Crystal & Space group & Case & experimental value & Functional & Remark & Result \\
\hline
Ba2OBr2 & Ibam, #72 & 300 K & - & r²SCAN+rVV10 & - & median speed (heat carriers along the worst direction) 1.2 km/s; median lifetime (heat carriers along the worst direction) 7.6 ps \\
Bi2EuO4I & P4/mmm, #123 & - & - & r2SCAN meta-GGA & - & mean on site force constant (Eu) 192 N/m; mean on site force constant (Bi) 190 N/m; mean on site force constant (O) 137 N/m; mean on site force constant (I) 41 N/m \\
Al2CaSi6O16 & P1, #1 & - & Al2CaSi6O16 (phase not stated): formation enthalpy = -1828 kcal/mol (298 K) & r2SCAN meta-GGA & - & energy of formation -3.1 eV/atom \\
WLa6O12 & R-3, #148 & conduction-band electrons & - & HSE06+SOC & The electrons are so heavy that they may hop rather than move in bands, which the calculation assumes & Seebeck coefficient at 900 K (doping 1e+18 per cm³) -783 μV/K; Seebeck coefficient at 900 K (doping 1e+19 per cm³) -584 μV/K; Seebeck coefficient at 900 K (doping 1e+20 per cm³) -385 μV/K; Seebeck coefficient at 900 K (doping 1e+21 per cm³) -180 μV/K \\
PdY2BaO5 & P4/mbm, #127 & - & - & r2SCAN meta-GGA & - & strongest Raman line 700 cm-1; strongest Raman line percent of area 39; strongest Raman line efficiency 250 ×10⁻⁹ per cm per sr; total Raman efficiency 630 ×10⁻⁹ per cm per sr; mean electronic permittivity 5.05 \\
AgIrS2O8 & C2/m, #12 & - & - & HSE06 hybrid DFT & - & electronic permittivity 3.23; refractive index 1.80; birefringence 0.077; reflectance below the gap 0.081; electronic polarisability 15.3 Å³ per formula unit \\
HgLiPO4 & P-421m, #113 & - & - & r2SCAN meta-GGA & signs depend on the cell's orientation & ions' part of the Pockels coefficient (r41) 1.63 pm/V; ions' part of the Pockels coefficient (r63) 0.27 pm/V \\
Pt2NiCa2 & Immm, #71 & - & - & r2SCAN meta-GGA & - & superconducting temperature at other mu star (0.10) 0.00 K; superconducting temperature at other mu star (0.16) 0.00 K \\
Mn2P2S7 & C2, #5 & 300 K & - & r2SCAN meta-GGA & - & cubic forces at classical thermal displacements percent of harmonic 17; four phonon percent of heat carrying phonons scattering 15; tunnelling percent of conductivity 5 \\
BaTa2O6 & Pbam & electrons & - & r²SCAN+SOC & - & Seebeck coefficient at 300 K (doping 1e+18 per cm³) -608 μV/K; Seebeck coefficient at 300 K (doping 1e+19 per cm³) -410 μV/K; Seebeck coefficient at 300 K (doping 1e+20 per cm³) -216 μV/K; Seebeck coefficient at 300 K (doping 1e+21 per cm³) -73 μV/K \\
Ga5CuS8 & P-42m, #111 & - & - & r2SCAN meta-GGA & - & mean longitudinal polar phonon 36 meV \\
CsAu3Se2 & P-3m1 & - & - & r²SCAN+SOC & - & undoped Seebeck coefficient (900 K) -277 μV/K \\
CuLaCaSe2S & Cmcm, #63 & - & - & r2SCAN meta-GGA & has imaginary modes & most imaginary phonon frequency -27 cm-1; highest phonon frequency 268 cm-1; highest longitudinal phonon frequency at gamma 268 cm-1 \\
HoSI & Pmmn, #59 & - & - & r²SCAN+rVV10 & without LO-TO splitting & top optical phonon 317 cm-1 \\
Y4C7 & P21/c, #14 & - & - & r2SCAN meta-GGA & - & rms displacement at 298 K (Y, a) 0.071 Å; rms displacement at 298 K (Y, b) 0.069 Å; rms displacement at 298 K (Y, c) 0.071 Å; rms displacement at 298 K (C, a) 0.082 Å; rms displacement at 298 K (C, b) 0.084 Å; rms displacement at 298 K (C, c) 0.073 Å \\
Ni2BaS4 & P21/m, #11 & 300 K & - & r2SCAN meta-GGA & - & cubic forces at classical thermal displacements percent of harmonic 17; four phonon percent of heat carrying phonons scattering 5; tunnelling percent of conductivity 3 \\